FePdSe4 (iron palladium selenide) (#14) by PET-OMat-S (machine-learned potential) -> bulk elastic modulus 96 GPa
In2MoO6 (indium molybdenum oxide) (#121) by LDA -> bulk elastic modulus 159 GPa
Ti-Fe-Pt compound TiFePt2 (#139) by EAM (force field) -> bulk elastic modulus 221 GPa
Mg-Mn-Pd compound Mg4MnPd5 (#123) by SevenNet-l3i5 (machine-learned potential) (remark: not the ground state) -> bulk elastic modulus 120 GPa
BeZn3Se2Te2 (Pmm2) by PET-MAD-S 1.6 (machine-learned potential) -> bulk elastic modulus 55 GPa
CuAg3Au3In5 (P3m1) by PET-OMat-S (machine-learned potential) -> bulk elastic modulus 62 GPa
Ta-Ag compound Ta3Ag2 (#139) by MACE-MPA-0 (machine-learned potential) -> bulk elastic modulus 120 GPa
Mn5Co (Amm2) by PET-OMat-S (machine-learned potential) -> bulk elastic modulus 211 GPa
Hg2SiS4 (#121) by HSE06 -> bulk elastic modulus 37 GPa
RbNaAg2Se2 (rubidium sodium silver selenide) (#12) by PBEsol -> bulk elastic modulus 10 GPa
MgIn2SiN4 (#121) by PBEsol -> bulk elastic modulus 155 GPa
Bi6Se4S2Te3 (#12) by PET-MAD-S 1.6+D3(BJ) (machine-learned potential) -> bulk elastic modulus 34 GPa